According to optB88-vdW, the neutral hydrogen interstitial (H_i) in cristobalite silica (P4_12_12) (periodic cell with 24 atoms) has a net spin moment of the cell of 1 μB and a largest spin moment on one atom of 0.373 μB.